Computed values

compound; space group; theory; result
monoclinic Sr2ZnTeO6; C2/m; SevenNet-0 (machine-learned potential); "polycrystalline shear modulus in the Voigt-Reuss-Hill approximation 38.63 GPa; Hill Young's modulus EH 104.2 GPa; Poisson's ratio νH in the Hill approximation 0.349; longitudinal sound speed in the polycrystalline material 5.318 km/s; polycrystalline shear wave velocity 2.558 km/s; Debye temperature from elastic wave velocities 363.6 K"
monoclinic Ge2STe2Se; Cm; r²SCAN+D3(BJ); volume 32.2 A^3/atom